Calculated properties

crystal & system & method & Co off-site displacement Δr [angstrom] \\
\hline
alpha-GaN & Co_Ga center, charge +2 & DFT-r2SCAN & 0.01 \\